DFT results

Crystal	Space group	Method	Atomic volume [Å3/atom]
CdHg2Te3	I-4m2, No. 119	r²SCAN+D3(BJ)	34.8
PtNO2F6	Cmmm, No. 65	r²SCAN+D3(BJ)	12.7
ScIn2Al	P4/mmm	PBEsol	20.2
Pb2ZnO2Cl2	C2/m	LDA	18.7